4H-BaMnO$_{3}$ (space group P6$_{3}$/mmc, No. 194), (11$\bar{2}$0) in-plane biaxial strain of +3% | HSE (remark: not the ground state) | calculated band gap: 2.2 eV
TiMoCu$_{6}$ (space group Pmm2, No. 25) | GGA-PBEsol | calculated band gap: 0.0 eV
K$_{2}$ClI (space group P4/mmm, No. 123), lattice fixed to that of Tl$_{2}$ClI | GW (G0W0@PBE) | calculated band gap: 6.6 eV
CrPO4, sheet | HSE | calculated band gap: 4.3 eV
Fe$_{2}$SnPb (space group P$\bar{6}$m2, No. 187) | GGA-PBEsol | calculated band gap: 0.0 eV
Mg3Al2N4 (space group C2/c) | RPBE | calculated band gap: 2.8 eV
Ta3Ru2Rh2Co5 (space group Pmm2), +3% biaxial strain in the (001) plane | r2SCAN+rVV10 | calculated band gap: 0.0 eV
ScGe$_{2}$SbTe$_{5}$ (space group P3m1, No. 156) | rev-vdW-DF2 | calculated band gap: 0.4 eV
delafossite CuAlO$_{2}$ (space group R$\bar{3}$m, No. 166) | optB88-vdW | calculated band gap: 1.8 eV
Sn$_{2}$CdSeTe$_{2}$ (space group P3m1, No. 156) | GGA-PBE | calculated band gap: 0.0 eV
FeS, atomically thin sheet | optB88-vdW | calculated band gap: 0.0 eV
TlInZr$_{2}$O$_{6}$ (space group Amm2, No. 38) | HSE06@PBE | calculated band gap: 3.9 eV
Ba$_{2}$SrTi$_{3}$O$_{9}$ (space group Amm2, No. 38), uniaxial ε_[100] = -2.25%, ε$_{⊥}$ = 0 | rSCAN | calculated band gap: 2.4 eV
CsTlCl$_{3}$ (space group Fm$\bar{3}$m, No. 225) | HSE06@PBE | calculated band gap: 1.7 eV [measured: CsTlCl3 (perovskite): optical gap = 2.5 eV (approximate)]
LuBiAl2O6 (space group R3), +2.4% biaxial strain in the (0001) plane, other dimensions held | GGA-PBEsol | calculated band gap: 2.7 eV
SiTeO4 (space group Cmmm), on the lattice of GeTeO4 | GGA-PBEsol | calculated band gap: 0.5 eV